Within RPBE, tetragonal BaPd2Zn2(001) surface [I4/mmm] (remark: on (001), with the saddle 2.93 eV below the gas) is found to have an activation barrier Ea for dissociating gaseous O2 on the surface, calculated with the RPBE functional of 0.00 eV.
Within RPBE, the (112) facet of paramelaconite (Cu4O3) (remark: on (112), next to Cu) is found to have an activation barrier Ea for dissociating gaseous O2 on the surface, calculated with the RPBE functional of 0.44 eV.
Within RPBE, trigonal Pt3Be2(0001) surface [P-3m1] (remark: on (0001), with the saddle 0.99 eV below the gas) is found to have an activation barrier Ea for dissociating gaseous O2 on the surface, calculated with the RPBE functional of 0.00 eV.
Within RPBE, rhombohedral Pd4Ag3(10-17) surface [R-3m] (remark: on (10−17), next to Pd) is found to have an activation barrier Ea for dissociating gaseous O2 on the surface, calculated with the RPBE functional of 0.11 eV, a RPBE energy barrier for O2 dissociation from the molecularly adsorbed state of 0.51 eV and a transition-state energy ETS for dissociative adsorption of O2 with the RPBE functional of 0.112 eV.
The (100) surface of Ca2Pt9Ge3 [C2/c] was studied in RPBE (remark: on (100), with the saddle 1.21 eV below the gas), where its activation barrier Ea for dissociating gaseous O2 on the surface, calculated with the RPBE functional equals 0.00 eV.
The (112) surface of YRhIn5 [P4/mmm] was studied in RPBE (remark: on (112)), where its activation barrier Ea for dissociating gaseous O2 on the surface, calculated with the RPBE functional equals 0.00 eV.
Within RPBE, monoclinic Pd2PbBi(001) surface [Cm] (remark: on the Pb side of (001), next to Pb and Pd) is found to have an activation barrier Ea for dissociating gaseous O2 on the surface, calculated with the RPBE functional of 0.32 eV, a transition-state energy ETS for dissociative adsorption of O2 with the RPBE functional of 0.30 eV and a final-state energy EFS for O2 dissociation (adjacent fragments, RPBE) of -1.71 eV.